First-principles data

Calculations on the initial uptake of dicarbonyl(cyclopentadienyl)(ethyl)ruthenium with no inhibitor on WO3 (amorphous, OH: 4.1 nm⁻², W native oxide model) vs SiO2 (amorphous, OH: 4.1 nm⁻²) (precursor at 10 Pa) with transition-state theory on r2SCAN+rVV10 (no better than guessing on published processes) (remark: this method missed its lab check on sticking probabilities; first steps on ideal surfaces, not a film's selectivity; one patch of a glass that a learned potential made; the slab has a lower form; this approach missed its lab check on selectivity; uptake on SiO2 is rough; uptake on oxidised W may be too low) yield a base-10 logarithm of the oxidized-W-to-SiO2 uptake rate ratio at 150 °C of 2.1, a base-10 logarithm of the oxidized-W-to-SiO2 uptake rate ratio at 250 °C of 1.7 and a base-10 logarithm of the oxidized-W-to-SiO2 uptake rate ratio at 350 °C of 1.5.